Computed values

Formula	Space group	System	Functional	Remark	Result
1T-Sc2CCl2	-	-	rVV10	-	elastic constant C33 53.68 GPa; elastic constant C44 8.72 GPa; Poisson's ratio (Hill average) 0.270
TaWIr6	#187	+2% biaxial strain in the (0001) plane	BEEF-vdW	-	density of states within about 0.2 eV of the Fermi level 0.495 states/eV per atom; energy relative to the unstrained cell 22.86 meV/atom; mean in-plane stress, positive in tension 11.91 GPa
Al6Si5	#167	at 10 GPa	vdW-DF3-opt2	-	hole mass (harmonic mean over directions) 0.355 m_e
TaCo4Ti5	#123	-	r²SCAN	doubtful: the cells may be in different spin or electronic states, so their differences needn't come from the stated change	reflectance at 589 nm 49.69 %; refractive index at 589 nm 3.739; extinction coefficient at 589 nm 2.696; refractive index at 193 nm 0.784; extinction coefficient at 193 nm 2.343
YClAt2	R3m	-	rev-vdW-DF2	-	hole mass (harmonic mean over directions) 0.456 m_e
Cd6S2SeTe3	Cm	-	Stillinger-Weber (force field)	-	bulk modulus 49 GPa
Rb2AuCuTe2	#12	-	PET-OMat-S+D3(BJ) (machine-learned potential)	-	bulk modulus 15 GPa
MgSn3PbSe5	#8	+0.5% uniaxial strain along [001]	r²SCAN	-	calculated band gap 0.27 eV
Pd2AuTl	#131	at 4 GPa	r2SCAN+rVV10	-	density of states within about 0.4 eV of the Fermi level 0.341 states/eV per atom
ScPtCuZn	F-43m	-	r2SCAN+SOC	-	density of states within about 0.2 eV of the Fermi level 0.480 states/eV per atom; mean Fermi velocity 6.260 10⁵ m/s
Co3AgAl4	#229	-	PBEsol	-	energy of formation -0.38 eV per atom
KAlSeTe	#9	-	PBEsol	-	volume 31.7 Å³ per atom